DFT results

A fluorine-on-oxygen substitution adjacent to an aluminum-on-silicon substitution in zircon-type HfSiO$_{4}$ (charge state 0) was studied in r2SCAN (remark: such values missed their lab check), where its initial-state shift in O 1s core-electron binding energy (ΔCEBE) from its perfect-crystal value, for a single atom 1.9 Å from the defect center equals -0.46 eV, its ΔE$_{B}$(O 1s) relative to the perfect crystal (initial state, mean of 2 atoms 2.2 Å from the defect centre) equals -0.69 eV, its ΔE$_{B}$(O 1s) relative to the perfect crystal (initial state, mean of 2 atoms 3.0 Å from the defect centre) equals 0.07 eV, its ΔE$_{B}$(O 1s) relative to the perfect crystal (initial state, mean of 2 atoms 3.1 Å from the defect centre) equals 0.10 eV, its initial-state shift in O 1s core-electron binding energy (ΔCEBE) from its perfect-crystal value, for a single atom 3.2 Å from the defect center equals 0.04 eV and its ΔE$_{B}$(O 1s) relative to the perfect crystal (initial state, mean of 2 atoms 3.7 Å from the defect centre) equals 0.07 eV.
Within r2SCAN, Hf on Ga's site next to interstitial H in β-Ga2O3 (C2/m) (charge 0, on the Ga site with 6 O at 1.94 to 2.07 Å) (remark: such values missed their lab check) is found to have a ΔE$_{B}$(O 1s) relative to the perfect crystal (initial state, mean of 2 atoms 3.5 Å from the defect centre) of -0.04 eV and a ΔE$_{B}$(O 1s) relative to the perfect crystal (initial state, mean of 2 atoms 5.3 Å from the defect centre) of 0.15 eV.
A missing oxygen atom adjacent to a silicon-on-yttrium substitution in cubic Y$_{2}$O$_{3}$ (Ia$\bar{3}$) (Y site (6 × O, 2.25–2.33 Å), q = -3) was studied in r2SCAN (remark: such values missed their lab check), where its initial-state shift in O 1s core-electron binding energy (ΔCEBE) from its perfect-crystal value, for a single atom 2.2 Å from the defect center equals -0.15 eV, its initial-state shift in O 1s core-electron binding energy (ΔCEBE) from its perfect-crystal value, for a single atom 3.1 Å from the defect center equals -1.26 eV, its initial-state shift in O 1s core-electron binding energy (ΔCEBE) from its perfect-crystal value, for a single atom 3.3 Å from the defect center equals -1.53 eV, its initial-state shift in O 1s core-electron binding energy (ΔCEBE) from its perfect-crystal value, for a single atom 3.4 Å from the defect center equals -1.53 eV, its initial-state O 1s ΔBE referenced to the defect-free host (1 atom, distance to defect center 3.7 Å, algebraic minimum over 2 nonequivalent sites at that distance) equals -0.62 eV and its average initial-state O 1s core-level shift (CLS, binding-energy scale) from pristine bulk for 2 atoms in the shell 3.7 Å from the defect center, higher in value of the shell's 2 environments equals -0.56 eV.
A sodium-on-copper substitution adjacent to a chlorine-on-oxygen substitution in cuprite (Cu$_{2}$O) (charge state +1) was studied in r2SCAN (remark: such values missed their lab check), where its initial-state shift in O 1s core-electron binding energy (ΔCEBE) from its perfect-crystal value, for a single atom 2.4 Å from the defect center equals -0.55 eV, its initial-state shift in O 1s core-electron binding energy (ΔCEBE) from its perfect-crystal value, for a single atom 2.9 Å from the defect center equals 0.42 eV and its initial-state shift in O 1s core-electron binding energy (ΔCEBE) from its perfect-crystal value, for a single atom 3.2 Å from the defect center equals 0.34 eV.